First-principles data

* aluminum on Si sites in the tetragonal MoSi$_{2}$(110) / Ta-terminated WC-type TaN(0001) coincidence interface, one solute atom per 0.71 nm², matched at 4:9 surface cells, rotated by 0.1°, TaN strained by 2.8% and 2.5%: DFT (PBEsol) (remark: not checked against measurements; an idealized interface, with no sites tried inside the TaN) lowest segregation energy, referenced to a substitutional site in bulk MoSi$_{2}$ (negative values favour segregation) -0.25 eV
* Ti substituting for Mo at the (211) twin boundary in C11b MoSi2, one solute atom per 0.85 nm²: DFT (r2SCAN) (remark: not checked against measurements) lowest segregation energy, referenced to a substitutional site in bulk MoSi$_{2}$ (negative values favour segregation) -0.59 eV
* Cu replacing Mo at the coincidence interface between tetragonal MoSi$_{2}$ (110) and β-phase Si$_{3}$N$_{4}$ (0001), substituting on the most compressed Mo site, one solute atom per 0.53 nm², matched at 3:1 surface cells, rotated by 29.9°, Si3N4 strained by 3.1% and 2.8%: DFT (r2SCAN) (remark: not checked against measurements; an idealized interface, with no sites tried inside the Si3N4) E$_{seg}$ relative to a substitutional site in bulk MoSi$_{2}$ (negative if bound) -3.29 eV
* W replacing Si at the coincidence heterointerface of the tetragonal polymorph of MoSi$_{2}$, (110) face, and the Ti-terminated (111) face of TiN, substituting for Si 3.4 Å from the interface plane, one solute atom per 0.71 nm², matched at 4:9 surface cells, rotated by 0.1°, TiN strained by 0.9% and 0.6%: DFT (r2SCAN) (remark: not checked against measurements; an idealized interface, with no sites tried inside the TiN) E$_{seg}$ relative to a substitutional site in bulk MoSi$_{2}$ (negative if bound) -0.81 eV